Task: estimate the r²SCAN+U+rVV10 result for CoCsBr₄ [I4₁22, #98].
Answer: in-plane (ab) hole effective mass 14 mₑ and hole effective mass along the c axis 1.8 mₑ

Task: estimate the r2SCAN meta-GGA result for Ti₄C₂BiS [P6̄m2, #187].
Answer: elastic constant C11 272 GPa, elastic constant C12 118 GPa, elastic constant C13 73.0 GPa, elastic constant C33 250 GPa and elastic constant C44 81.1 GPa

Task: estimate the r²SCAN+rVV10 result for C₈H₅BrCl₃N₃ [P2₁/m, #11].
Answer: volume 13.3 Å³ per atom

Task: estimate the r2SCAN meta-GGA result for Ga₆IrCo₅ [Cmmm, #65].
Answer: J_s 0.020 T and spin polarization at the Fermi level 2 %

Task: estimate the r2SCAN meta-GGA result for Au₂AgPdCa₄ [R3̄m, #166].
Answer: elastic constant C11 80.3 GPa, elastic constant C12 38.3 GPa, elastic constant C13 35.5 GPa, elastic constant C33 87.0 GPa, elastic constant C44 19.8 GPa and elastic constant C14 -2.2 GPa

Task: estimate the r2SCAN meta-GGA result for Sr2FeO3S [P4/nmm].
Answer: density of states at the Fermi energy 0.11 per eV per atom

Q: What does r2SCAN meta-GGA give for AuCa₂SrN [P4/mmm, #123]?
A: The volume is 23.9 Å³ per atom.

Task: estimate the r2SCAN meta-GGA result for Au₃PdLa₃ [Imm2, #44].
Answer: enthalpy of formation -0.89 eV atom⁻¹